{"formula": "Bi(0001) on YTaO4(010) (M′-fergusonite structure)", "xc": "r2SCAN+rVV10 with HSE06 band edges", "n-type barrier height [eV]": 1.34}
{"formula": "IrSn2/diamond(110) stack", "xc": "r2SCAN with HSE06 band edges", "remark": "this method failed its lab check", "n-type barrier height [eV]": 4.08, "p-type barrier height [eV]": 1.22}